Compound & Space group & System & Method & Remark & Result \\
\hline
monoclinic RbO₂ (010) surface & C2/c, monoclinic & 4.5 Å thick film & r²SCAN & - & density of states within about 0.2 eV of the Fermi level 1.632 states/eV per atom \\
rhombohedral ordered AgSn₀.₅Ge₀.₅Br₃ & R3, rhombohedral & - & M06-2X & - & calculated widest gap near the Fermi level 5.863 eV; calculated gap between filled and empty levels 5.863 eV \\
tetragonal Ti₃B₂ & P4/mbm, tetragonal & Zr atom occupying a Ti lattice site (ZrTi) (12-fold site), 1/18 substitution & MS1 & - & density of states within about 0.4 eV of the Fermi level 0.892 states/eV per atom \\
trigonal Mo₃NbSSe₇ & P3m1, trigonal & - & r²SCAN+rVV10 & - & lattice constant a 3.327 Å; lattice constant c 25.92 Å \\
monoclinic FeTi₅N₆ (010) surface & C2/m, monoclinic & 13.4 Å thick film & HSE06 & not the ground state; doubtful: it includes the strain energy of another functional's geometry & surface energy 2.9 J/m² \\
MnAsS₄ & - & ultrathin sheet & r²SCAN & - & work function 5.7 eV \\
Au5Ag6Ga & Immm & - & r²SCAN & - & lattice constant a 4.031 Å; lattice constant b 8.470 Å; lattice constant c 12.13 Å; density 13.65 g/cm³; mean distance to the nearest neighbour 2.839 Å; shortest distance between two atoms 2.769 Å \\
monoclinic FeTeSe & P2/m, monoclinic & neutral interstitial He (Heᵢ), supercell size: 24 atoms & PBEsol & - & density of states within about 0.4 eV of the Fermi level 0.414 states/eV per atom \\
tetragonal Rh₂NdGe₂ (100) surface & I4/mmm, tetragonal & 8.2 Å thick film & PBEsol & - & surface energy 1.6 J/m² \\
hexagonal ZnMn₂C & P6₃/mmc, hexagonal & neutral antisite Mn on the Zn sublattice (MnZn), supercell size: 32 atoms & r²SCAN & doubtful: the result may have an error that comes from the set-up or the analysis & largest spin moment on one atom 3.948 μB \\
cubic NbVRa₂O₆ & Fm3̄m, cubic & neutral Ra vacancy defect (Va_{Ra}), supercell size: 30 atoms & r²SCAN & not the ground state & density of states within about 0.4 eV of the Fermi level 0.167 states/eV per atom; spin polarisation near the Fermi level 99.94 %; net spin moment of the cell 4 μB; largest spin moment on one atom 1.283 μB \\
tetragonal ZnRu₂W (110) surface & P4/mmm, tetragonal & 6.5 Å thick film & HSE06 & doubtful: it includes the strain energy of another functional's geometry & surface energy 2.7 J/m² \\
tetragonal GaSiTe₄ & I4̄, tetragonal & Al atom occupying a Ga lattice site (AlGa), 1/8 substitution & LDA & - & density of states within about 0.4 eV of the Fermi level 0.623 states/eV per atom \\
rhombohedral IrRu₃S₈ & R3̄, rhombohedral & - & PBEsol & - & longitudinal speed of sound in a polycrystal 7.210 km/s; transverse speed of sound in a polycrystal 4.299 km/s; elastic Debye temperature 579.9 K \\
Ni₂PdZr₂ & - & film with its surfaces parallel to the (100) planes, slab thickness of about 10 Å, indexed in the ordered cell, Ni atoms nearest the surface replaced with Cu & HSE06 & - & density of states within about 0.2 eV of the Fermi level 0.526 states/eV per atom \\
monoclinic Cu₈Pt₂Rh & C2/m, monoclinic & - & HSE06 & doubtful: it includes the strain energy of another functional's geometry & energy of formation -0.1 eV per atom \\
tetragonal Pt₃MnY₂Si₄ & P4̄m2, tetragonal & - & mBEEF & - & density of states within about 0.4 eV of the Fermi level 0.496 states/eV per atom \\
monoclinic Cd₂PbCs₂Se₄ & C2/m, monoclinic & - & r²SCAN & - & hole mass (harmonic mean over directions) 1.197 m_e \\
hexagonal Au₃Mn (0001) surface & P6₃/mmc, hexagonal & 4.7 Å thick film & SevenNet-l3i5 (machine-learned potential) & not the ground state & surface energy 0.6 J/m² \\
hexagonal Mn₇AsP₃ & P6̄m2, hexagonal & - & r²SCAN & - & density of states within about 0.4 eV of the Fermi level 0.516 states/eV per atom; spin polarisation near the Fermi level -18.78 %; largest spin moment on one atom 3.970 μB; energy of mixing from Mn7P4 and Mn7As4 in the P-6m2 structure 55.1 meV/atom \\
tetragonal Al₄CuRu (101) surface & P4/mmm, tetragonal & 10.0 Å thick film & PBEsol & - & mean distance to the nearest neighbour 2.468 Å; distance between the film's outermost nuclei 7.991 Å; shortest distance between two atoms 2.419 Å \\
W2Mo3S2Se8 & - & V substituting for Mo (site 3 of 3) in a sheet, 1 in 6 & SCAN+rVV10 & - & largest spin moment on one atom 0.463 μB \\
orthorhombic Ga₂NiSc (010) surface & Cmcm, orthorhombic & 9.5 Å thick film & r²SCAN & - & mean distance to the nearest neighbour 2.500 Å; distance between the film's outermost nuclei 7.620 Å; shortest distance between two atoms 2.436 Å \\
Cs2TlRuF6 & Fm-3m & (110) surface, 13.0 Å film & HSE06 & - & largest spin moment on one atom 0.743 μB \\
orthorhombic GaLa & Cmcm, orthorhombic & - & PBEsol & - & volume 24 Å³ per atom \\
VPd3 & P63/mmc & (0001) surface, 8.8 Å film & r²SCAN & - & mean distance to the nearest neighbour 2.639 Å; distance between the film's outermost nuclei 6.704 Å; shortest distance between two atoms 2.619 Å \\
rhombohedral PtTe & R3̄m, rhombohedral & Ta atom occupying a Pt lattice site (TaPt), 1/14 substitution & HSE06 & doubtful: it includes the strain energy of another functional's geometry & substitution energy 0.4 eV \\
monoclinic Al₆P₂As₃Sb & Pm, monoclinic & neutral antisite Sb on the P sublattice (SbP) (site 1 of 2), supercell size: 72 atoms & HSE06 & - & mean outward shift of the defect site's first shell of neighbours 0.208 Å; largest shift of a host atom 0.240 Å \\
tetragonal NbBa₂O₄ & I4/mmm, tetragonal & - & MACE-MPA-0 (machine-learned potential) & - & elastic constant C44 39.09 GPa; Poisson's ratio (Hill average) 0.268; longitudinal speed of sound in a polycrystal 4.778 km/s; transverse speed of sound in a polycrystal 2.689 km/s; elastic Debye temperature 346.5 K \\
Ba6Au2Al & Fmmm & - & HSE06 & - & density of states within about 0.4 eV of the Fermi level 0.759 states/eV per atom \\
tetragonal ordered Hf₀.₅Zr₂Ti₀.₅Si₂ & P4/m, tetragonal & neutral interstitial B (Bᵢ), supercell size: 30 atoms & r²SCAN & - & largest shift of a host atom 0.256 Å \\
tetragonal NiCoMo₂ & I4/mmm, tetragonal & - & PBEsol+SOC & - & net moment 0.2 μB per atom \\